DFT results

When BePd2S3 [P-4m2] (temperature: 300) is calculated with r2SCAN meta-GGA, the lattice thermal conductivity along c at 300 K by the Boltzmann equation in r2SCAN is 9.18 W/(m K) and the rise in the lattice thermal conductivity in r2SCAN at 300 K with one isotope of each element is 9.4 %.

When Sr2Bi2O5 [#62] (temperature: 300) is calculated with r2SCAN meta-GGA, the lattice thermal conductivity along c at 300 K by the Boltzmann equation in r2SCAN is 3.25 W/(m K).

We ran r2SCAN+rVV10 on sulvanite-type Cu3VTe4 (temperature: 300) and found that its lattice thermal conductivity along c at 300 K by the Boltzmann equation in r2SCAN is 6.90 W/(m K).

When MgAl4SiP6 [#113] (temperature: 300) is calculated with r2SCAN meta-GGA, the lattice thermal conductivity along c at 300 K by the Boltzmann equation in r2SCAN is 39.30 W/(m K).